With r2SCAN meta-GGA, we obtain for BaAu2Zn2In [P-3m1] a λ_dip (reflectance) of 530 nm and a dip reflectivity R_dip of 62 %.
With r2SCAN meta-GGA, we obtain for Ti3Cu [P4/mmm, #123] a λ_dip (reflectance) of 520 nm and a dip reflectivity R_dip of 50 %.
Calculations on La4YTe5 [I4/m, #87] with r²SCAN+rVV10 yield a λ_dip (reflectance) of 480 nm and a dip reflectivity R_dip of 11 %.
Calculations on Ti6RuAs2 [P-62m, #189] with r2SCAN meta-GGA yield a λ_dip (reflectance) of 470 nm and a dip reflectivity R_dip of 47 %.
Calculations on Ca2Zn3 [Immm, #71] with r2SCAN meta-GGA yield a λ_dip (reflectance) of 410 nm and a dip reflectivity R_dip of 49 %.
Calculations on Nb6GaSn [Amm2, #38] with r2SCAN meta-GGA yield a λ_dip (reflectance) of 430 nm and a dip reflectivity R_dip of 51 %.
With r²SCAN+rVV10, we obtain for ZrTeS [P3m1, #156] a λ_dip (reflectance) of 430 nm and a dip reflectivity R_dip of 25 %.
With r2SCAN meta-GGA, we obtain for Ca3Pt3Ga8 [Immm, #71] a λ_dip (reflectance) of 410 nm and a dip reflectivity R_dip of 51 %.
With r²SCAN+rVV10, we obtain for Cs2AgAuCl6 [Fm-3m, #225] a λ_dip (reflectance) of 410 nm and a dip reflectivity R_dip of 2 %.
With r2SCAN meta-GGA, we obtain for ScNi4Al [F-43m, #216] a λ_dip (reflectance) of 410 nm and a dip reflectivity R_dip of 46 %.
With r2SCAN meta-GGA, we obtain for HfFeNiAl [F-43m] a λ_dip (reflectance) of 400 nm and a dip reflectivity R_dip of 39 %.
With r2SCAN meta-GGA, we obtain for CrNiRuAl [F-43m] a λ_dip (reflectance) of 420 nm and a dip reflectivity R_dip of 48 %.
With r²SCAN+rVV10, we obtain for CaScTe2 [R-3m] a λ_dip (reflectance) of 740 nm and a dip reflectivity R_dip of 16 %.
Calculations on HfGeSi [Cmcm, #63] with r2SCAN meta-GGA yield a λ_dip (reflectance) of 520 nm and a dip reflectivity R_dip of 50 %.
Calculations on ScMgSn2 [P4/mmm, #123] with r2SCAN meta-GGA yield a λ_dip (reflectance) of 410 nm and a dip reflectivity R_dip of 51 %.
Calculations on Ti2Au3Zn3 [R3m, #160] with r2SCAN meta-GGA yield a λ_dip (reflectance) of 480 nm and a dip reflectivity R_dip of 39 %.
With r²SCAN+rVV10, we obtain for La2Sb [I4/mmm, #139] a λ_dip (reflectance) of 440 nm and a dip reflectivity R_dip of 37 %.
With r2SCAN meta-GGA, we obtain for Ba2Ni5Zn12 [R-3m] a λ_dip (reflectance) of 480 nm and a dip reflectivity R_dip of 52 %.
Calculations on CaNi4Ga8 [I4/mmm, #139] with r2SCAN meta-GGA yield a λ_dip (reflectance) of 550 nm and a dip reflectivity R_dip of 49 %.
Calculations on CaNi5In7 [Imm2] with r2SCAN meta-GGA yield a λ_dip (reflectance) of 510 nm and a dip reflectivity R_dip of 50 %.
Calculations on hunchunite (Au2Pb) with r2SCAN meta-GGA yield a λ_dip (reflectance) of 580 nm and a dip reflectivity R_dip of 55 %.
With r²SCAN+rVV10, we obtain for HgGeSb2 [I-42d] a λ_dip (reflectance) of 660 nm and a dip reflectivity R_dip of 39 %.
With r2SCAN meta-GGA, we obtain for Ru2AlSi [Fm-3m, #225] a λ_dip (reflectance) of 680 nm and a dip reflectivity R_dip of 15 %.
Calculations on Sc4TiCu5 [P4/mmm, #123] with r2SCAN meta-GGA yield a λ_dip (reflectance) of 460 nm and a dip reflectivity R_dip of 32 %.
With r2SCAN meta-GGA, we obtain for CaCuSn [P-6m2, #187] a λ_dip (reflectance) of 600 nm and a dip reflectivity R_dip of 40 %.
With r2SCAN meta-GGA, we obtain for Ti5NbCo4 [P4/mmm, #123] a λ_dip (reflectance) of 560 nm and a dip reflectivity R_dip of 50 %.
With r2SCAN meta-GGA, we obtain for Pt2Ga3 [P-3m1] a λ_dip (reflectance) of 670 nm and a dip reflectivity R_dip of 47 %.
Calculations on ScNiZn [Cmcm] with r2SCAN meta-GGA yield a λ_dip (reflectance) of 420 nm and a dip reflectivity R_dip of 47 %.
Calculations on Ti3MoC3 [Cmcm] with r2SCAN meta-GGA yield a λ_dip (reflectance) of 420 nm and a dip reflectivity R_dip of 45 %.
With r2SCAN meta-GGA, we obtain for Sc6PtSe2 [P-62m] a λ_dip (reflectance) of 460 nm and a dip reflectivity R_dip of 36 %.
Calculations on 1T-Ta2CS2 [P-3m1] with r²SCAN+rVV10 yield a λ_dip (reflectance) of 620 nm and a dip reflectivity R_dip of 22 %.
Calculations on La2Ir4InSi3 [P-4m2, #115] with r2SCAN meta-GGA yield a λ_dip (reflectance) of 440 nm and a dip reflectivity R_dip of 42 %.